DFT results

wurtzite GaN doped with 16.7% Sc on the cation sites, with the dopants aligned in continuous columns along the c axis, fully relaxed Ga40Sc8N48 supercell / r2SCAN+rVV10 (remark: this method missed its lab check) / electronic dielectric constant in the basal plane 5.59 / high-frequency dielectric constant parallel to the c axis 5.70
wurtzite GaN with Mg on 4.17% of the cation sites and O on 4.17% of the anion sites, stress-free, one quasi-random Ga46Mg2N46O2 cell / HSE06 hybrid DFT (remark: the same calculation in r2SCAN+rVV10 missed its lab check) / electronic dielectric constant in the basal plane 4.99 / high-frequency dielectric constant parallel to the c axis 5.12